{"compound": "amorphous Ta54Al36N10 (a-Ta54Al36N10)", "system": "melt-quenched", "method": "r2SCAN on PBEsol geometries", "remark": "a learned potential made the glass", "rough relative contribution of tantalum to the PDOS at the Fermi level [%]": 93, "rough relative contribution of aluminum to the PDOS at the Fermi level [%]": 5, "rough relative contribution of nitrogen to the PDOS at the Fermi level [%]": 2}
{"compound": "amorphous Ti48Al12N40 (a-Ti48Al12N40)", "system": "melt-quenched", "method": "r2SCAN on PBEsol geometries", "remark": "a learned potential made the glass", "rough relative contribution of titanium to the PDOS at the Fermi level [%]": 91, "rough relative contribution of aluminum to the PDOS at the Fermi level [%]": 2, "rough relative contribution of nitrogen to the PDOS at the Fermi level [%]": 7}
{"compound": "amorphous Ti60Si15C25", "system": "melt-quenched", "method": "r2SCAN on PBEsol geometries", "remark": "some light atoms bonded to each other; a learned potential made the glass", "rough relative contribution of titanium to the PDOS at the Fermi level [%]": 95, "rough relative contribution of silicon to the PDOS at the Fermi level [%]": 2, "rough relative contribution of carbon to the PDOS at the Fermi level [%]": 3}
{"compound": "NiSi", "space_group": "Pnma", "system": "randomly placed Mg atoms on Si sites, 6.2 per 100 lattice sites, or 12% of the Si sites", "method": "r2SCAN on PBEsol geometries", "remark": "a cell changed shape, which a film might not allow", "approximate relative contribution of nickel to the PDOS at EF [%]": 84, "approximate relative contribution of silicon to the PDOS at EF [%]": 15, "approximate relative contribution of magnesium to the PDOS at EF [%]": 1}